Calculations on Li2 P1 Rb1 (Pmmn, orthorhombic) with DFT (r2SCAN) yield a formation enthalpy of -0.65 eV per atom. Calculations on Mg1 Sc2 Si2 (P4/mbm, tetragonal) with DFT (r2SCAN) yield a formation enthalpy of -0.71 eV per atom. Calculations on Cl4 F2 Pb1 Rb2 (C2/m, monoclinic) with r²SCAN+rVV10 yield a formation enthalpy of -1.95 eV per atom. Calculations on Au1 Ge5 La8 (I$\bar{4}$, tetragonal) with DFT (r2SCAN) yield a formation enthalpy of -0.92 eV per atom. Calculations on Pb2O(SeO4) (C2/m) with DFT (r2SCAN) yield a formation enthalpy of -1.12 eV per atom. Calculations on Ac2 O7 Pu2 (Fd$\bar{3}$m, cubic) with DFT (r2SCAN) yield a formation enthalpy of -3.61 eV per atom. With DFT (r2SCAN), we obtain for barium copper niobate (Ba$_3$CuNb$_2$O$_9$) (C2/m, monoclinic) a formation enthalpy of -2.87 eV per atom. With DFT (r2SCAN), we obtain for B3 O8 Rb2 Sb1 (P2$_1$/c, monoclinic) a formation enthalpy of -2.30 eV per atom. With DFT (r2SCAN), we obtain for Ba2 Ca3 Sr6 (Immm, orthorhombic) a formation enthalpy of 0.07 eV per atom. With r²SCAN+rVV10, we obtain for C$_4$H$_{12}$I$_4$PtS$_2$ (P2$_1$/c, monoclinic) a formation enthalpy of -0.21 eV per atom. With DFT (r2SCAN), we obtain for Ir2 La6 Pd1 Ru1 (R3, rhombohedral) a formation enthalpy of -0.60 eV per atom. With DFT (r2SCAN), we obtain for Al11 La1 Mn1 (C2/m, monoclinic) a formation enthalpy of -0.21 eV per atom. With DFT (r2SCAN), we obtain for Al2 Ca1 Ir2 (P4/mbm, tetragonal) a formation enthalpy of -0.82 eV per atom. With DFT (r2SCAN), we obtain for Cu1 Ir1 Zn2 (Pmmn, orthorhombic) a formation enthalpy of -0.21 eV per atom. Calculations on TlHg2PuBr8 (P-1) with r²SCAN+rVV10 yield a formation enthalpy of -1.02 eV per atom. Calculations on Li2 Mo2 O10 Pu1 (P$\bar{1}$, triclinic) with DFT (r2SCAN) yield a formation enthalpy of -2.37 eV per atom.